Q: What does r2SCAN give for GdIrB₄ (space group Cmmm, No. 65)?
A: The ρ is 10.45 g/cm^3, the energy above the convex hull of competing phases is 15 meV per atom, the E_coh is 6.61 eV/atom and the density of states at the Fermi level is 0.19 per eV per atom.

Q: What does r2SCAN give for Li₄Al₃H₁₃ (space group P4̄3m, No. 215)?
A: The ρ is 0.44 g/cm^3 and the E_coh is 2.56 eV/atom.

Q: What does r²SCAN+U give for double perovskite Pr₂CoTiO₆?
A: The ρ is 6.58 g/cm^3 and the energy above the convex hull of competing phases is -34 meV per atom.

Task: estimate the r2SCAN result for GdTaOs₂ (space group Fm3̄m, No. 225).
Answer: ρ 16.89 g/cm^3, E_coh 7.17 eV/atom and density of states at the Fermi level 0.15 per eV per atom